DFT results

The band of the O-H stretch of OH bonded to Si (one mode per cell) at the reacting site before the step O-SiMe3* + SiH(NMe2)3 → O-SiH(NMe2)2* + SiMe3(NMe2) (earlier: SiMe3(NMe2) binds at O-H and loses NMe2 as HNMe2) on OH-terminated α-cristobalite SiO2(101) with 4.9 single Si-OH groups per nm² (computational cell 1.6 nm² in area) was studied in r2SCAN+rVV10 (remark: such values missed their lab check in r2SCAN+rVV10), where its ν̃_harm equals 3783 cm-1, its ν_anh (Morse estimate) equals 3595 cm-1 and its vibrational wavenumber in the harmonic approximation with hydrogen exchanged for deuterium equals 2755 cm-1.